Formula  System  Method  Remark  Result
wet-etch step in which F⁻(aq) cleaves the Si-Si bond of SiH(GeH₃)(SiH₃)-SiH₃ (cluster model of SiGe)  with 3 extra explicit water molecules and 1 M etchant, via an associative route other than the lowest route identified  r2SCAN-D4/SMD//B3LYP-D4  this method missed its lab check  Gibbs energy barrier at 25 °C (largest rise from the reactants or any minimum reached first) 121.0 kJ/mol
Si(100)-(2×1), with one OH and one H on each dimer, and every OH on the same side of the row  band of the symmetric Si-C stretch of CH3 bonded to Si (mixed with the symmetric Si-O stretch of O bonded to two Si; rock of CH3 bonded to Si; one mode per cell) at the reacting site after the step O-H* + SiMe3(NMe2) → O-SiMe3* + HNMe2, 1.2 nm² cell  DFT (PBEsol)  not checked against measurements; the product may have lower forms; rough, from few k-points  infrared intensity (per cell, summed over both in-plane directions) 2.8 km/mol